Computed values

When VTa₅ (P2/m, monoclinic) is calculated with hybrid DFT (HSE06), the theoretical band gap is 0.00 eV.

When SbAsTeSe2 (Cm) is calculated with DFT (LDA), the theoretical band gap is 0.35 eV.

We ran hybrid DFT (HSE06) on Ti₂WTaC₄ (Pmm2, orthorhombic) and found that its theoretical band gap is 0.00 eV.

When Ga₃CuMg₂ (Pmm2, orthorhombic) is calculated with DFT (r2SCAN), the theoretical band gap is 0.00 eV.